Calculated properties

## gaseous Al(NCO), name: (isocyanato)aluminium
binary-encounter-Bethe (BEB) theory on Hartree-Fock orbitals with an ωB97M-V threshold results
remark: this method missed its lab check
peak total electron-impact ionization cross section: 7.19 Å²

## amorphous phase of Al2SiO5, one Ne atom
PBE0-D3(BJ) on r2SCAN+rVV10 geometries results
remark: not checked against measurements; a learned potential made the glass
barrier to permeation (highest point of the easiest path through the glass, relative to the free gas, median over 5 cells): 1.77 eV